Simulation summary

| compound | space group | functional | remark | highest-frequency Γ mode without LO–TO splitting [cm⁻¹] |
|---|---|---|---|---|
| HfMnCoRh | F-43m | GGA-PBEsol | without LO-TO splitting | 210 |
| CaAgSeCl | #166 | optB88-vdW | doubtful: it relaxed to a cell whose proportions differ from the given one's by over 8%; without LO-TO splitting | 250 |